Simulation summary

platinum impurity at the (10-11)[1-210] symmetric tilt boundary in hexagonal close-packed ruthenium (substituting on the most compressed Ru site, one solute atom per 0.66 nm²) was studied in DFT-r2SCAN (remark: this method missed its lab check), where its impurity segregation energy with respect to the substitutional position in bulk Ru (negative = attractive) equals -0.02 eV.